{"formula": "CdZn2Ga", "sg": "P4/mmm", "xc": "GGA-PBEsol", "remark": "doubtful", "mean Fermi velocity ⟨v_F⟩ [10⁵ m/s]": 11.54}
{"formula": "Cd5STe4", "sg": "R3m", "case": "+0.8% uniaxial strain along [1-100]", "xc": "rVV10", "remark": "doubtful: the gap is so narrow that the bands may be crossed or inverted", "theoretical energy band gap [eV]": 0.08}
{"formula": "PtNi3N", "sg": "Pm-3m, no. 221", "xc": "RPA@r²SCAN", "formation energy from the elements [eV/atom]": 0.03}
{"formula": "Tl2O2ClI", "sg": "Pmm2", "case": "+1.2% biaxial strain in the (001) plane", "xc": "r²SCAN+D3(BJ)", "strain energy E_s [meV/atom]": 2.317, "half-trace of the in-plane stress tensor (compression negative) [GPa]": 1.307}